DFT results

Crystal & Symmetry & System & Functional & Remark & Result \\
\hline
TiC & Fm-3m & Sb on Ti's site & RPBE on r2SCAN geometries & not checked against measurements & solution energy of Sb relative to bulk Sb and bulk Ti 6.84 eV \\
tungsten carbide & P-6m2, hexagonal & B bound to the W vacancy, B next to 2 C, including the vacancy's formation, B taken from α-rhombohedral B, removed W referred to the pure element & r2SCAN+rVV10 on rescaled r2SCAN geometries & not checked against measurements & dissolution energy neglecting zero-point vibrations 5.55 eV \\
an extra Ti atom in hydrogenated amorphous silicon carbonitride (SiCN:H) with 39% H & - & charge 0, mean over cells' lowest sites & PBEsol on r2SCAN geometries & not checked against measurements; the glass is a bond-switching model; this method may prefer other sites & formation energy in the Ti-rich limit (bulk Ti reference) 0.65 eV; solution energy referenced to the isolated Ti atom -5.17 eV \\
iridium monosilicide & Pnma, orthorhombic & Au interstitial ($\mathrm{Au_{i}}$) & RPBE on r2SCAN geometries & not checked against measurements; it pushes an atom of Ir off its site & Au defect formation energy (reference: elemental bulk Au) 2.52 eV \\
TiSi & Pnma & Pd on Ti's site, rich limits set by the pure elements or spontaneous vacancies, ignoring other compounds & RPBE on r2SCAN geometries & not checked against measurements & heat of solution of bulk palladium at the Ti-rich limit 1.73 eV; heat of solution of bulk palladium at the Si-rich limit 0.25 eV \\
amorphous Al$_{3}$O$_{3}$N with one added Ga atom & - & charge +2, Fermi level at mid-gap, mean over cells' lowest sites & r2SCAN+rVV10 on r2SCAN geometries & not checked against measurements; a learned potential made the glass & formation energy in the Ga-rich limit (bulk Ga reference) 1.77 eV; solution energy referenced to the isolated Ga atom -1.26 eV \\
trinickel silicide & Pm-3m, cubic & Ru replacing Si (RuSi), rich limits set by the pure elements or spontaneous vacancies, ignoring other compounds & optB86b-vdW on r2SCAN geometries & not checked against measurements & heat of solution of bulk ruthenium at the Ni-rich limit 1.32 eV; heat of solution of bulk ruthenium at the Si-rich limit 3.13 eV \\
iridium oxide & P4$_{2}$/mnm, tetragonal & Pt interstitial ($\mathrm{Pt_{i}}$) & RPBE on r2SCAN geometries & not checked against measurements & Pt defect formation energy (reference: elemental bulk Pt) 6.21 eV \\
TiAlN$_{2}$ & I4$_{1}$/amd, tetragonal & B bound to the Al vacancy, B next to 3 N, one Ti atom moved from its own site to a site of Al, including the vacancy's formation, B taken from B2H6 with release of H2, removed Al referred to the pure element & r2SCAN+rVV10 on rescaled r2SCAN geometries & not checked against measurements & dissolution energy neglecting zero-point vibrations 2.78 eV; solution energy including r2SCAN zero-point energy 2.48 eV \\
Nb$_{4}$N$_{3}$ & I4/mmm, tetragonal & La replacing Nb (LaNb), the lowest of the inequivalent sites & RPBE on r2SCAN geometries & not checked against measurements & solution energy of La relative to bulk La and bulk Nb 1.66 eV \\
Mo3Al & Pm-3n & In on Al's site, rich limits set by the pure elements or spontaneous vacancies, ignoring other compounds & DFT-r2SCAN & not checked against measurements & heat of solution of bulk indium at the Mo-rich limit 0.65 eV; heat of solution of bulk indium at the Al-rich limit 1.67 eV \\
rhodium silicide & Pnma, orthorhombic & Co replacing Si (CoSi) & optB86b-vdW on r2SCAN geometries & not checked against measurements & solution energy of Co relative to bulk Co and bulk Si 2.97 eV \\